InGaZnO<sub>4</sub> in the amorphous state, O atom (bonded to 2 In and 2 Zn at 1.87 to 2.26 Å), quenched sample no. 8, free of defects
functional: r²SCAN
remark: such values missed their lab check; a learned potential made the glass
¹⁷O QCC (C_Q): -1.13 MHz
electric field gradient asymmetry parameter: 0.87